Crystal, Space group, Method, Result
MgAsSe2I, "C2/m, no. 12", r2SCAN+rVV10, hole mass in the heaviest direction 3.307 mₑ; holes' distance to the next band at their edge 0.25 eV; limited density-of-states mass of the electrons 0.82 mₑ
LiCrS2, "I41/amd, no. 141", DFT (r2SCAN), "hole mass in the heaviest direction 6.55 mₑ; holes' distance to the next band at their edge 0.04 eV; electrons' least distance to the next band, among the states near their edge 0.05 eV; holes' least distance to the next band, among the states near their edge 0.01 eV"
KZnSb, P63/mmc, r2SCAN+rVV10, "hole mass in the heaviest direction 3.73 mₑ; holes' distance to the next band at their edge 0.00 eV; electrons' least distance to the next band, among the states near their edge 0.00 eV; holes' least distance to the next band, among the states near their edge 0.00 eV; mean mass of the heavier carrier 0.34 mₑ; contrast between the electrons' and the holes' directions 1.0"
Rb2AgSbCl6, "I4/m, no. 87", r2SCAN+rVV10, "hole mass in the heaviest direction 0.81 mₑ; holes' distance to the next band at their edge 1.17 eV; electrons' least distance to the next band, among the states near their edge 1.44 eV; holes' least distance to the next band, among the states near their edge 1.02 eV; greatest mass of either carrier in any direction 0.81 mₑ; greater of the two carriers' density-of-states masses 1.24 mₑ"